UTiNb₂O₁₀ [Fddd] by r2SCAN+rVV10 → computed bandgap energy 2.4 eV